Simulation summary

Q: What does HSE06 hybrid DFT give for O substituting for F adjacent to O substituting for F (O$_\text{F}$–O$_\text{F}$) in fluorite CaF$_2$ (in its lowest form at each charge) (remark: the supercell may bias an open shell's anisotropy; not checked against measurements)?
A: The slope of the formation energy with tensile biaxial strain in the (001) plane (charge +1, Fermi level at the valence band top, minimum over orientations) is -107 meV/%, the slope of the formation energy with tensile biaxial strain in the (001) plane (charge +1, Fermi level at the valence band top, maximum over orientations) is -37 meV/%, the slope of the formation energy with tensile strain under uniaxial stress along [110] (charge +1, Fermi level at the valence band top, minimum over orientations) is -49 meV/% and the slope of the formation energy with tensile strain under uniaxial stress along [110] (charge +1, Fermi level at the valence band top, maximum over orientations) is -6 meV/%.

Q: What does DD-r2SCAN give for C on O's site next to Zn on Ga's site in beta-Ga2O3 [C2/m] (in its lowest form at each charge) (remark: the supercell may bias an open shell's anisotropy; not checked against measurements)?
A: The slope of the formation energy with tensile biaxial strain in the (001) plane (charge 0) is -224 meV/% and the slope of the formation energy with tensile strain under uniaxial stress along [100] (charge 0) is -121 meV/%.

Q: What does DD-r2SCAN give for Nb on Zr's site next to Y on Zr's site in monoclinic ZrO2 [P21/c] (in its lowest form at each charge) (remark: the supercell may bias an open shell's anisotropy; not checked against measurements)?
A: The slope of the formation energy with tensile biaxial strain in the (001) plane (charge +1, Fermi level at the valence band top) is -36 meV/% and the slope of the formation energy with tensile strain under uniaxial stress along [100] (charge +1, Fermi level at the valence band top) is 4 meV/%.

Q: What does DD-r2SCAN give for Hf substituting for Al adjacent to Sr substituting for La (Hf$_\text{Al}$–Sr$_\text{La}$) in rhombohedral perovskite AlLaO$_3$ (in its lowest form at each charge) (remark: rough, as the host's stress is far from linear; the supercell may bias an open shell's anisotropy; not checked against measurements)?
A: The slope of the formation energy with tensile biaxial strain in the (001) plane (charge +2, Fermi level at the valence band top) is -388 meV/%, the slope of the formation energy with tensile strain under uniaxial stress along [100] (charge +2, Fermi level at the valence band top, minimum over orientations) is -141 meV/% and the slope of the formation energy with tensile strain under uniaxial stress along [100] (charge +2, Fermi level at the valence band top, maximum over orientations) is -65 meV/%.